Simulation summary

Within HSE06, ordered Mg0.5Zn0.5S0.5Se0.5 (Pm) is found to have a ΔE_mix vs. Pmn21 Zn2SSe and Pmn21 Mg2SSe of 11.27 meV/atom.